Calculated properties

At the r²SCAN-D4//ωB97X-D3(BJ) level, the gas-phase dissociation Ir(acac)(chd) → Ir(acac) + chd (acac: acetylacetonato, chd: 1,3-cyclohexadiene) (remark: not checked against measurements) shows a dissociation energy at 0 K of 4.37 eV. According to CCSD(T)//ωB97X-D3(BJ), gas-phase CHF2O fragmenting into COF2 and atomic hydrogen (parent molecule: difluoromethoxy radical) (remark: not checked against measurements) has a dissociation energy at 0 K of 0.15 eV. At the r²SCAN-D4//ωB97X-D3(BJ) level, the unimolecular gas-phase decomposition of Mo(NH3) to Mo + NH3 (remark: not checked against measurements; a ground state's spin is unsure) shows a dissociation energy at 0 K of 0.22 eV. According to PBE0-D3(BJ)//ωB97X-D3(BJ), the gas-phase dissociation InEt2 → InEt + C2H5 (remark: not checked against measurements) has a dissociation energy at 0 K of 0.92 eV. At the r²SCAN-D4//ωB97X-D3(BJ) level, TeBr → Te + Br (gas phase) (remark: not checked against measurements) shows a dissociation energy at 0 K of 2.34 eV. According to CCSD(T)//ωB97X-D3(BJ), the gas-phase dissociation InMe(OH)2 → In(OH)2 + CH3 (remark: not checked against measurements) has a dissociation energy at 0 K of 2.69 eV. At the PBE0-D3(BJ)//ωB97X-D3(BJ) level, the gas-phase dissociation Ru(MeCp)(NH2) → Ru(NH2) + MeCp (remark: not checked against measurements) shows a dissociation energy at 0 K of 4.33 eV. At the r²SCAN-D4//ωB97X-D3(BJ) level, gas-phase WCl3 fragmenting into WCl2 and atomic chlorine (remark: not checked against measurements; a ground state's spin is unsure) shows a dissociation energy at 0 K of 4.52 eV. According to CCSD(T)//ωB97X-D3(BJ), the gas-phase dissociation SiMe2F2 → SiMeF2 + CH3 (remark: not checked against measurements) has a dissociation energy at 0 K of 4.19 eV. At the ωB97M-V//ωB97X-D3(BJ) level, the gas-phase dissociation Ni(EtCp)H → Ni(EtCp) + H (remark: not checked against measurements) shows a dissociation energy at 0 K of 2.83 eV. According to CCSD(T)//ωB97X-D3(BJ), the gas-phase dissociation SiF3(OEt) → SiF3 + OEt (remark: not checked against measurements; a structure keeps a stray imaginary mode) has a dissociation energy at 0 K of 5.49 eV. At the ωB97M-V//ωB97X-D3(BJ) level, the gas-phase dissociation BH(OMe) → BH + OCH3 (remark: not checked against measurements) shows a dissociation energy at 0 K of 4.99 eV.